Computed values

According to ωB97M-V without VV10//ωB97X-D3(BJ), gaseous InCl2(OPh) (name: dichloro(phenoxo)indium) has a dipole moment of 0.89 D.

According to PBEsol, gallium-site ruthenium in zinc-blende gallium monoarsenide (charge +1) (remark: from a small supercell, whose images affect the defect strongly) has an on-site force constant of Ru (in any direction) of 17.1 eV/Å².

According to rev-vdW-DF2, the reaction SiH4* + Cl* → SiH3* + HCl* on Si-terminated C54-TiSi2(111) precovered with 10.3 Cl per nm² (1.36 nm² cell) (remark: this method missed its lab check on clean surfaces' barriers; the surface itself rearranges; the layer rearranges into a lower form than its reference; an adsorbed state may be short-lived; the layer has a lower arrangement that the search missed; the layer rearranges into a higher form than its reference, and a lower one may exist; may include a further rebuilding of the surface; a lower path may have been missed; only an estimate, as no saddle converged) has a reverse activation barrier from the separately adsorbed products of 1.44 eV.

At the B2GP-PLYP-D3(BJ)//ωB97X-D3(BJ) level, the gas-phase dissociative ionization e⁻ + GaMe2(OCH2CF3) → GaMe(OCH2CF3) + CH3⁺ + 2 e⁻ (remark: not checked against measurements) shows a thermochemical threshold energy at 0 K of 12.95 eV.